Simulation summary

Q: What does PET-OMat-S+D3(BJ) (machine-learned potential) give for BiPTe2I2 in #6?
A: The enthalpy of formation is -0.3 eV per atom.

Q: What does PBEsol give for Al3Ru2Ti in #6?
A: The enthalpy of formation is -0.5 eV per atom.

Q: What does optB88-vdW give for RhY2Mg in #123?
A: The enthalpy of formation is -0.5 eV per atom.

Q: What does SevenNet-l3i5 (machine-learned potential) give for HgRh2Nb in #139 (remark: doubtful: it relaxed to a cell whose proportions differ from the given one's by over 8%)?
A: The enthalpy of formation is -0.2 eV per atom.